Ta<sub>4</sub>AlC<sub>3</sub> MAX phase; DFT (r2SCAN); principal EFG component V<sub>zz</sub> at the Al site -4.29 ×10²¹ V/m²; Al quadrupolar asymmetry parameter η<sub>Q</sub> 0.00; modulus of the aluminum nuclear quadrupole coupling e²Qq/h 15.2 MHz; highest-frequency Al NQR line 4.56 MHz